Compound & Method & Remark & Migration energy of the S–vacancy pair on Rh sites [eV] & Migration barrier of the S interstitial or interstitialcy [eV] \\
\hline
transgranular (lattice) diffusion of S in fcc Rh & RPBE & the same calculation in r2SCAN missed its lab check & 0.96 & 1.74 \\